With r2SCAN+D3(BJ), we obtain for CdI2-type hafnium(IV) selenide (-1.6% [1-100] uniaxial strain) an energy relative to the unstrained cell of 2.460 meV/atom and a uniaxial stress, positive in tension of -1.957 GPa.
Calculations on BaMgPd2Zn2 (P-3m1) ((11-20) biaxial strain, ε = -0.5%) with r2SCAN meta-GGA yield a strain normal to the (11-20) plane of 0.520 %.